Simulation summary

Compound & Symmetry & Case & Functional & Remark & Result \\
\hline
HfRhNiZn & I$\bar{4}$m2 & - & RPA@r2SCAN & - & energy of formation -0.61 eV/atom \\
C$_4$H$_6$N$_4$O$_3$Se$_2$ & P$\bar{1}$ & -1.6% (100) biaxial strain & r2SCAN+D3(BJ) & - & calculated band gap 3.43 eV \\
Ba$_4$Zr$_3$TiO$_{12}$ & P4/mmm & at 6 gigapascals & DFT-r2SCAN & - & volume 13.9 Å³/atom \\
InGaPSb & R3m & -3% uniaxial strain parallel to [11$\bar{2}$0] & DFT-r2SCAN & - & mean transverse strain 0.817 % \\
CaPbTeO6 & P312 & - & DFT-HSE06 & - & mean electron mass 0.41 m_e \\
Hf$_2$ZrNbS$_8$ & P3m1 & at 6 gigapascals & rev-vdW-DF2 & - & density of states within about 0.4 eV of the Fermi level 0.244 states/eV per atom \\
ScB$_4$N$_5$ & Imm2 & - & PET-MAD-S 1.6 (machine-learned potential) & without LO-TO splitting & top optical phonon 1160 cm-1 \\
Y$_5$NiS$_4$ & I4/m & - & MACE-MPA-0 (machine-learned potential) & - & elastic constant C44 35.15 GPa; Poisson's ratio (Hill average) 0.256; longitudinal speed of sound in a polycrystal 5.343 km/s; transverse speed of sound in a polycrystal 3.062 km/s; elastic Debye temperature 363.1 K \\
Y3AsO6 & R-3 & - & DFT-PBEsol & - & bulk modulus 148 GPa \\
Mg2LaBiO6 & R3 & R3 order with 50% unlike pairs & DFT-HSE06 & - & energy relative to the R3 order with 100% unlike pairs 69.52 meV/atom \\
Ru$_2$CuAl$_6$ & C2/c & -0.5% uniaxial strain parallel to [010] & PET-OMat-S (machine-learned potential) & - & energy relative to the unstrained cell 0.099 meV/atom; uniaxial stress, positive in tension -0.371 GPa \\
FePt$_3$Pd$_{12}$ & P4/mmm & - & DFT-r2SCAN & - & calculated band gap 0.00 eV \\